Simulation summary

RPBE//r2SCAN+rVV10 gives Ge(100)-(2×1) surface with every dimer terminated by one H per atom, loaded with 3.1 HCl/nm² (1.28 nm² surface cell) (remark: a rebuilt layer, which a real surface needn't reach; r2SCAN+rVV10 missed its lab check on level shifts) a shift of the vacuum level from the unmodified surface (against the potential deep in the slab) of 0.88 eV.
RPBE//r2SCAN+rVV10 predicts that the TiO2-terminated (001) surface of tetragonal SrTiO3, bare before adsorbing 14.9 HCl per nm² (1.21 nm² surface cell) (remark: a rebuilt layer, which a real surface needn't reach) has a shift of the vacuum level from the unmodified surface (against the potential deep in the slab) of 2.48 eV.
RPBE//r2SCAN+rVV10 gives the initially bare (110) surface of rutile SnO2 after exchanging 0.8 oxygen atoms per square nanometer for 2 fluorine atoms apiece (1.29 nm² surface cell) (remark: sensitive to the slab's thickness) a shift of the vacuum level from the unmodified surface (against the potential deep in the slab) of 0.30 eV.
RPBE//r2SCAN+rVV10 predicts that the clean amorphous Al2O3 surface after O-to-S exchange at 2.7 sites per nm² (1.11 nm² surface cell) (remark: a rebuilt layer, which a real surface needn't reach; one patch of a glass that a learned potential made) has a shift of the vacuum level from the unmodified surface (against the potential deep in the slab) of 0.57 eV.
RPBE//r2SCAN+rVV10 predicts that GaN(0001), with three F for every four top Ga atoms, after adsorbing 7.6 HF per nm² (1.05 nm² cell) (remark: a rebuilt layer, which a real surface needn't reach; the polar slab has an unscreened field) has a shift of the vacuum level from the unmodified surface (against the potential deep in the slab) of -0.32 eV.
r2SCAN+rVV10 predicts that β-phase Si3N4(10-10) with 4.5 nm⁻² NH2 and 4.5 nm⁻² NH, with 4.5 nm⁻² NH2 exchanged for Cl (1.32 nm² surface cell) has a shift of the vacuum level from the unmodified surface (against the potential deep in the slab) of 1.62 eV.
rev-vdW-DF2//r2SCAN+rVV10 predicts that mixed Br/F-terminated Si(100)-(2×1), made from the one-Br-per-dimer-atom surface by replacing 0.8 Br per nm² with F (1.18 nm² surface cell) (remark: r2SCAN+rVV10 missed its lab check on level shifts) has a shift of the vacuum level from the unmodified surface (against the potential deep in the slab) of 0.07 eV.
rev-vdW-DF2//r2SCAN+rVV10 predicts that the clean InP(110) surface after uptake of 5.4 Br atoms/nm² (1.47 nm² surface cell) (remark: a rebuilt layer, which a real surface needn't reach; r2SCAN+rVV10 missed its lab check on level shifts) has a shift of the vacuum level from the unmodified surface (against the potential deep in the slab) of 1.20 eV.
RPBE//r2SCAN+rVV10 gives α-quartz SiO2(0001) with 9.7 F per nm², after adsorbing 4.2 HF per nm² (1.44 nm² cell) (remark: a rebuilt layer, which a real surface needn't reach) a shift of the vacuum level from the unmodified surface (against the potential deep in the slab) of 0.07 eV.
RPBE//r2SCAN+rVV10 predicts that F-modified m-ZrO2(001) with 7.5 nm⁻² bridge-bonded F, after 2:1 F-for-O substitution of 3.7 O nm⁻² (1.07 nm² surface cell) has a shift of the vacuum level from the unmodified surface (against the potential deep in the slab) of 1.27 eV.
rev-vdW-DF2//r2SCAN+rVV10 predicts that Si0.5Ge0.5(100)-(2×1) with one H per dimer atom, after adsorption of 3.3 HF per nm² (1.23 nm² surface cell) (remark: a rebuilt layer, which a real surface needn't reach; one random arrangement of the alloy; r2SCAN+rVV10 missed its lab check on level shifts) has a shift of the vacuum level from the unmodified surface (against the potential deep in the slab) of 0.49 eV.
r2SCAN+rVV10 gives initially unpassivated, dimerized diamond (100) in the symmetric (2×1) structure, after adsorbing 15.8 chlorine atoms per nm² (1.01 nm² surface cell) (remark: a rebuilt layer, which a real surface needn't reach; r2SCAN+rVV10's magnetism here may be an artefact; this method missed its lab check on level shifts) a shift of the vacuum level from the unmodified surface (against the potential deep in the slab) of 0.27 eV.
rev-vdW-DF2//r2SCAN+rVV10 predicts that H-passivated 4H-SiC(000-1), one H per surface C, after H→Br exchange of 9.2 atoms per nm² (0.98 nm² surface cell) (remark: a rebuilt layer, which a real surface needn't reach; on the hexagonally stacked one of this polytype's two terraces; r2SCAN+rVV10 missed its lab check on level shifts) has a shift of the vacuum level from the unmodified surface (against the potential deep in the slab) of 2.21 eV.
rev-vdW-DF2//r2SCAN+rVV10 predicts that initially bare m-WO3(001) after substitution of 1.8 O/nm² by 2 Cl per O removed (1.08 nm² surface cell) has a shift of the vacuum level from the unmodified surface (against the potential deep in the slab) of 0.30 eV.
RPBE//r2SCAN+rVV10 predicts that initially pristine α-MoO3(010) after substitution of 2 Cl for each of 3.1 O atoms per nm² (1.29 nm² surface cell) (remark: a rebuilt layer, which a real surface needn't reach; the slab may be too thin) has a shift of the vacuum level from the unmodified surface (against the potential deep in the slab) of -0.67 eV.